DFT results

OH-terminated a-SiO<sub>2</sub>, 4.1 OH/nm², etch step (*O)3SiF + HF(g) + HF(g) → (*O)2SiF2 + *OH + HF(g) (HF breaking the Si-O back bond, with a second HF as the proton's relay), initial first coordination shell of one Si: F at 1.59 Å and O at 1.60, 1.62, 1.63 Å, in-plane cell area 1.45 nm² | RPBE//r²SCAN+rVV10 (remark: not checked against measurements; one patch of a glass that a learned potential made; one site of one small amorphous model; the reference surface relaxed to a lower form; the surface is metastable, as it has a lower form) | co-adsorption energy of both molecules before reaction (negative if bound): -0.77 eV | reaction energy (from the separated reactants to the separated products): -0.77 eV | reaction energy (from the separated reactants to the separated products, at the best site found): -1.30 eV | reaction energy (from the separated reactants to the adsorbed products, before desorption): -0.96 eV